First-principles data

Formula; Symmetry; Method; Result; observed
Pt2AcSi; Cmcm, no. 63; r2SCAN; cell volume per atom 21.1 Å³ per atom; -
rhombohedral KIO3; R3m, no. 160; HSE06; calculated smallest direct gap 3.63 eV; KIO3 (P1): optical gap = 4.02 eV (single crystal, 298 K, optical absorption edge)
Zn4ThN4; P-3m1; HSE06; "calculated smallest direct gap 0.43 eV; crystal density 7.42 g cm⁻³; decomposition energy (negative if stable) 173 meV atom⁻¹"; -
Fr2IBr5; Cm; r2SCAN+rVV10; heat of formation -1.04 eV atom⁻¹; -